Simulation summary

clean (111)-oriented platinum surface, one impact of a neutral 6.8 eV Xe atom, projectile launched 45° from the normal, aimed to miss one top-layer platinum atom by 1.17 Å and another by 1.94 Å, 0 K substrate, depths taken from the highest host atom, negative above it | r2SCAN molecular dynamics (remark: one trajectory, not a mean) | nearest-neighbor distance d_NN of the projectile at 119.8 fs: 2.17 angstrom | nearest-neighbor distance d_NN of the projectile at 143.7 fs: 2.53 angstrom | nearest-neighbor distance d_NN of the projectile at 201.3 fs: 3.20 angstrom | nearest-neighbor distance d_NN of the projectile at 256.4 fs: 3.74 angstrom | nearest-neighbor distance d_NN of the projectile at 284.1 fs: 4.14 angstrom | nearest-neighbor distance d_NN of the projectile at 339.7 fs: 4.77 angstrom
bare W(100), one impact of a neutral 25 eV He atom, incident along the normal, on a line that passes 1.36 Å from W at the top and 1.23 Å from W 1.5 Å below the top, slab at 0 K, depths below the host's highest atom, negative above it | r2SCAN molecular dynamics (remark: one trajectory, not a mean) | nearest-neighbor distance d_NN of the projectile at 12.2 fs: 1.34 angstrom | nearest-neighbor distance d_NN of the projectile at 14.7 fs: 1.20 angstrom | nearest-neighbor distance d_NN of the projectile at 19.1 fs: 1.12 angstrom | nearest-neighbor distance d_NN of the projectile at 27.4 fs: 1.68 angstrom | nearest-neighbor distance d_NN of the projectile at 42.1 fs: 1.34 angstrom | nearest-neighbor distance d_NN of the projectile at 54.6 fs: 1.28 angstrom
(0001) facet of a graphite crystal, one impact of a neutral 14 eV Ar atom, projectile launched 45° from the normal, aimed to miss one top-layer carbon atom by 1.47 Å and another by 0.92 Å, 0 K substrate, depths taken from the highest host atom, negative above it | r2SCAN molecular dynamics (remark: one trajectory, not a mean) | nearest-neighbor distance d_NN of the projectile at 58.3 fs: 2.47 angstrom | nearest-neighbor distance d_NN of the projectile at 70.5 fs: 2.88 angstrom | nearest-neighbor distance d_NN of the projectile at 82.5 fs: 3.17 angstrom | nearest-neighbor distance d_NN of the projectile at 94.5 fs: 3.42 angstrom | nearest-neighbor distance d_NN of the projectile at 106.4 fs: 3.68 angstrom
amorphous SiO₂ with a free OH surface concentration of 1.4 × 10¹⁴ cm⁻², one impact of a neutral 25 eV Ar atom, θ = 0° from the surface normal, impact parameter b = 0.34 Å (O, depth 0.6 Å) and 1.46 Å (Si, depth 1.2 Å), T_slab = 0 K, depth = 0 at the topmost host atom, negative above | r2SCAN molecular dynamics (remark: one trajectory, not a mean; a learned potential made the glass) | nearest-neighbor distance d_NN of the projectile at 49.4 fs: 2.18 angstrom | nearest-neighbor distance d_NN of the projectile at 67.4 fs: 2.49 angstrom | nearest-neighbor distance d_NN of the projectile at 100.4 fs: 2.67 angstrom | nearest-neighbor distance d_NN of the projectile at 148.4 fs: 2.32 angstrom | nearest-neighbor distance d_NN of the projectile at 262.4 fs: 2.99 angstrom | nearest-neighbor distance d_NN of the projectile at 329.9 fs: 3.74 angstrom
p(2×2)-reconstructed Si(100) (initially bare, buckled dimers) after an uptake of 13.5 F atoms nm⁻², one impact of a neutral 25 eV Ar atom, 0° off-normal, 0 K slab, initial line of flight 0.72 Å from F (1.0 Å above z = 0) and 1.81 Å from Si (0.2 Å below), depth z positive into the slab from the outermost host atom | r2SCAN molecular dynamics (remark: one trajectory, not a mean) | nearest-neighbor distance d_NN of the projectile at 1.2 fs: 3.25 angstrom | nearest-neighbor distance d_NN of the projectile at 7.1 fs: 2.62 angstrom | nearest-neighbor distance d_NN of the projectile at 13.1 fs: 2.02 angstrom | nearest-neighbor distance d_NN of the projectile at 19.6 fs: 1.60 angstrom | nearest-neighbor distance d_NN of the projectile at 21.1 fs: 1.58 angstrom | nearest-neighbor distance d_NN of the projectile at 30.2 fs: 1.87 angstrom
bare (1̄11)-oriented monoclinic HfO₂ surface, one impact of a neutral 35 eV Ar atom, incident along the normal, aimed at a point 0.1 Å from the highest atom, which is O, on a line that passes 0.10 Å from O at the top and 1.82 Å from Hf 0.9 Å below the top, slab at 0 K, depths below the host's highest atom, negative above it | r2SCAN molecular dynamics (remark: one trajectory, not a mean) | nearest-neighbor distance d_NN of the projectile at 1 fs: 3.32 angstrom | nearest-neighbor distance d_NN of the projectile at 6 fs: 2.67 angstrom | nearest-neighbor distance d_NN of the projectile at 11 fs: 2.04 angstrom | nearest-neighbor distance d_NN of the projectile at 16.5 fs: 1.54 angstrom | nearest-neighbor distance d_NN of the projectile at 20.5 fs: 1.49 angstrom | nearest-neighbor distance d_NN of the projectile at 26.1 fs: 1.85 angstrom
structurally reorganized variant of NH₂- and NH-bearing amorphous Si₃N₄, one impact of a neutral 25 eV Ar atom, incident along the normal, aimed at a point 0.1 Å from the highest Si atom, on a line that passes 0.60 Å from H 0.7 Å above the top and 0.66 Å from N at the top, slab at 0 K, depths below the host's highest atom, negative above it | r2SCAN molecular dynamics (remark: one trajectory, not a mean; a learned potential made the glass) | nearest-neighbor distance d_NN of the projectile at 1.2 fs: 2.98 angstrom | nearest-neighbor distance d_NN of the projectile at 7.1 fs: 2.35 angstrom | nearest-neighbor distance d_NN of the projectile at 13 fs: 1.79 angstrom | nearest-neighbor distance d_NN of the projectile at 19 fs: 1.67 angstrom | nearest-neighbor distance d_NN of the projectile at 24.1 fs: 1.78 angstrom | nearest-neighbor distance d_NN of the projectile at 26.5 fs: 1.81 angstrom
clean (0001)-oriented ruthenium surface, one impact of a neutral 25 eV H atom, impact along the surface normal, target point offset 0.1 Å from the highest Ru, initial lateral distances 0.10 Å to top Ru and 1.48 Å to subsurface Ru (2.0 Å deep), substrate temperature 0 K, depths referenced to the highest host atom, positive inward | r2SCAN molecular dynamics (remark: the pseudopotentials make the closest collision's repulsion too high; one trajectory, not a mean; leaves out the loss to the electrons, which may be larger) | nearest-neighbor distance d_NN of the projectile at 5.3 fs: 1.93 angstrom | nearest-neighbor distance d_NN of the projectile at 6.2 fs: 2.57 angstrom
clean (111)-oriented copper surface, one impact of a neutral 25 eV Cl atom, normal incidence, impact parameters 0.71 and 1.90 Å to two top-layer Cu atoms, slab at 0 K, depth measured from the topmost host atom, positive inward | r2SCAN molecular dynamics (remark: one trajectory, not a mean) | nearest-neighbor distance d_NN of the projectile at 37 fs: 1.78 angstrom | nearest-neighbor distance d_NN of the projectile at 48.5 fs: 2.22 angstrom | nearest-neighbor distance d_NN of the projectile at 70.6 fs: 2.79 angstrom | nearest-neighbor distance d_NN of the projectile at 94.6 fs: 3.19 angstrom | nearest-neighbor distance d_NN of the projectile at 107.4 fs: 3.47 angstrom | nearest-neighbor distance d_NN of the projectile at 134.7 fs: 4.18 angstrom
single-layer MoS₂, one impact of a neutral 5 eV H atom, normal incidence, impact parameters 1.44 and 1.89 Å to two top-layer S atoms, slab at 0 K, depth measured from the topmost host atom, positive inward | r2SCAN molecular dynamics (remark: one trajectory, not a mean) | nearest-neighbor distance d_NN of the projectile at 12.7 fs: 1.54 angstrom | nearest-neighbor distance d_NN of the projectile at 16.8 fs: 1.79 angstrom | nearest-neighbor distance d_NN of the projectile at 21.1 fs: 1.40 angstrom | nearest-neighbor distance d_NN of the projectile at 27.1 fs: 2.15 angstrom | nearest-neighbor distance d_NN of the projectile at 31.2 fs: 3.19 angstrom
pristine (100)-oriented Si₀.₅Ge₀.₅ surface with p(2×2)-ordered asymmetric dimers, one impact of a neutral 25 eV Ar atom, incident along the normal, aimed at a point 0.1 Å from the middle of the widest gap between the top atoms, on a line that passes 0.51 Å from Ge 2.9 Å below the top and 1.52 Å from Ge 4.3 Å below the top, slab at 0 K, depths below the host's highest atom, negative above it | r2SCAN molecular dynamics (remark: one trajectory, not a mean) | nearest-neighbor distance d_NN of the projectile at 39.6 fs: 1.64 angstrom | nearest-neighbor distance d_NN of the projectile at 43.7 fs: 1.75 angstrom | nearest-neighbor distance d_NN of the projectile at 66.9 fs: 2.33 angstrom | nearest-neighbor distance d_NN of the projectile at 107.3 fs: 2.89 angstrom | nearest-neighbor distance d_NN of the projectile at 142.5 fs: 3.56 angstrom | nearest-neighbor distance d_NN of the projectile at 165.4 fs: 4.18 angstrom